First-principles data

At the r²SCAN+rVV10 level, atomic H adsorbed on α-quartz SiO2(0001) with 9.7 F per nm² (coverage 0.70 per nm²) shows a deformation energy of the surface of 0.00 eV, an interaction energy of the deformed adsorbate and surface of -0.07 eV, a nonlocal dispersion term of the adsorption energy of -0.03 eV, a zero-point energy change on adsorption of 0.03 eV and a highest harmonic wavenumber of the adsorbate of 210 cm-1.